DFT results

| compound | space group | system | functional | remark | result |
|---|---|---|---|---|---|
| wurtzite AlN | P63mc | Li on Al's site next to O on N's site, charge +1, spin 1, about Cs symmetry, nucleus: N with 3 Al at 1.89 to 1.92 Å and 1 Li at 2.17 Å, with the most spin, mean of 2 alike | r2SCAN on HSE06 geometries | in a test radical the isotropic part was over 25% off the all-electron value | ¹⁴N isotropic hyperfine coupling constant 19.5 MHz; ¹⁴N anisotropic hyperfine constant b (A∥ = a + 2b) 16.1 MHz |
| β-silicon nitride | P63/m | complex of the nitrogen vacancy and a hafnium dopant on a silicon site, charge 0, spin 1/2, on the N site with 3 Si at a mean 1.73 Å, about Cs symmetry, nucleus: N with 3 Si at 1.72 to 1.73 Å, 3.82 Å from the atom with the most spin, mean of 2 alike | DFT-HSE06 | - | ¹⁴N isotropic hyperfine coupling constant 4.45 MHz; ¹⁴N anisotropic hyperfine constant b (A∥ = a + 2b) 0.86 MHz; ¹⁴N quadrupole coupling constant e²qQ/h -2.26 MHz; η 0.14; integrated spin magnetization in the atom's Voronoi volume 0.014 electrons; spin-up minus spin-down s occupation in the atom's PAW sphere 0.002 electrons |
| θ-aluminium oxide | - | complex of the aluminum vacancy and a nitrogen dopant on an oxygen site, charge -1, spin 1/2, on the Al site with 4 O at a mean 1.77 Å and the O site with 3 Al at a mean 1.79 Å, about C1 symmetry, nucleus: N with 1 O at 1.35 Å and 2 Al at 1.89 to 2.02 Å, part of the defect and with the most spin | DD-PBE0 on HSE06 geometries | this charge is never the stable one | ¹⁴N isotropic hyperfine coupling constant 25.2 MHz; ¹⁴N anisotropic hyperfine constant b (A∥ = a + 2b) 31.8 MHz; ¹⁴N quadrupole coupling constant e²qQ/h -5.87 MHz; integrated spin magnetization in the atom's Voronoi volume 0.605 electrons |
| wurtzite GaN | P63mc | Ca on Ga's site next to P on N's site, charge 0, spin 1/2, about C3v symmetry, nucleus: N with 4 Ga at 1.95 to 1.97 Å, 3.13 Å from the atom with the most spin, mean of 3 alike | DD-PBE0 on HSE06 geometries | - | ¹⁴N isotropic hyperfine coupling constant 7.01 MHz; ¹⁴N anisotropic hyperfine constant b (A∥ = a + 2b) 3.34 MHz; ¹⁴N quadrupole coupling constant e²qQ/h 0.44 MHz; integrated spin magnetization in the atom's Voronoi volume 0.062 electrons |
| HfZrO4 | Pc | N on O's site next to W on Hf's site, polar orthorhombic phase, Hf and Zr in alternate (001) planes, charge 0, spin 1/2, on the O site with 2 Hf and 1 Zr at a mean 2.11 Å, about C1 symmetry, nucleus: N with 1 W at 1.77 Å, 1 Hf at 2.26 Å and 1 Zr at 2.33 Å, part of the defect, 1.77 Å from the atom with the most spin | DD-PBE0 on HSE06 geometries | - | ¹⁴N isotropic hyperfine coupling constant -3.62 MHz; ¹⁴N anisotropic hyperfine constant b (A∥ = a + 2b) 1.47 MHz; ¹⁴N quadrupole coupling constant e²qQ/h -1.85 MHz; integrated spin magnetization in the atom's Voronoi volume -0.041 electrons |
| hexagonal boron nitride | - | complex of a boron-on-nitrogen antisite and a boron-on-nitrogen antisite, at the measured lattice, charge +1, spin 1/2, about Cs symmetry, nucleus: N with 3 B at 1.33 to 1.44 Å, 2.73 Å from the atom with the most spin | r2SCAN on HSE06 geometries | in a test radical the isotropic part was over 25% off the all-electron value | ¹⁴N isotropic hyperfine coupling constant 5.44 MHz; ¹⁴N anisotropic hyperfine constant b (A∥ = a + 2b) 5.11 MHz |
| sinoite (disilicon dinitride oxide) | - | bismuth dopant on a silicon site, charge 0, spin 1/2, about C1 symmetry, nucleus: N with 2 Si at 1.68 Å and 1 Bi at 2.11 Å, 3.95 Å from the atom with the most spin | r2SCAN on HSE06 geometries | in a test radical the isotropic part was over 25% off the all-electron value | ¹⁴N isotropic hyperfine coupling constant 47.3 MHz; ¹⁴N anisotropic hyperfine constant b (A∥ = a + 2b) 12.6 MHz |
| magnesia | - | complex of a titanium dopant on a magnesium site and a nitrogen dopant on an oxygen site, charge +2, spin 1/2, about C2v symmetry, nucleus: N with 1 Ti at 2.00 Å and 5 Mg at 2.18 to 2.25 Å, part of the defect and with the most spin | DFT-HSE06 | - | ¹⁴N isotropic hyperfine coupling constant 12.9 MHz; ¹⁴N anisotropic hyperfine constant b (A∥ = a + 2b) 34.2 MHz; ¹⁴N quadrupole coupling constant e²qQ/h 6.19 MHz; η 0.05; integrated spin magnetization in the atom's Voronoi volume 0.756 electrons; spin-up minus spin-down s occupation in the atom's PAW sphere 0.015 electrons |
| gallium(III) phosphide | - | complex of the hydrogen interstitial and a nitrogen dopant on a phosphorus site, charge 0, spin 1/2, about C3v symmetry, nucleus: N with 1 H at 1.04 Å and 3 Ga at 2.03 Å, part of the defect, 3.16 Å from the atom with the most spin | DD-PBE0 on HSE06 geometries | - | ¹⁴N isotropic hyperfine coupling constant 57.7 MHz; ¹⁴N anisotropic hyperfine constant b (A∥ = a + 2b) 4.00 MHz; ¹⁴N quadrupole coupling constant e²qQ/h 0.02 MHz; integrated spin magnetization in the atom's Voronoi volume 0.076 electrons |